Simulation summary

| Formula | Space group | System | Theory | Result |
|---|---|---|---|---|
| trigonal Ga₄TeSe₂S | P3m1 | - | PET-MAD-S 1.6+D3(BJ) (machine-learned potential) | compression modulus 32 GPa |
| rhombohedral CrVO₃ | R3c | - | SevenNet-l3i5 (machine-learned potential) | cell volume per atom 10.5 A^3/atom |
| GaAs | - | -3% (001) biaxial strain | DFT (PBE) | strain energy 15.40 meV per atom; avg. in-plane stress (+ = tension) -3.543 GPa |
| BiSbS₃ | - | atomically thin sheet | DFT-LDA | E_vac − E_CBM 5.47 eV |
| monoclinic BaHg₂Si₂Se₇ | Pc | +1% (001) biaxial strain | HSE06@PBE | calculated bandgap 1.88 eV |
| rhombohedral Co₂PdNi₄ | R3̄m | +1.2% (0001) biaxial strain | DFT (PBE) | cell volume per atom 11.9 A^3/atom |
| rhombohedral HgMnSSe | R3m | - | DFT (PBEsol) | cell volume per atom 20.2 A^3/atom |
| rhombohedral Zn₂SnGeO₆ | R3 | - | SevenNet-l3i5 (machine-learned potential) | formation energy per atom -1.50 eV/atom |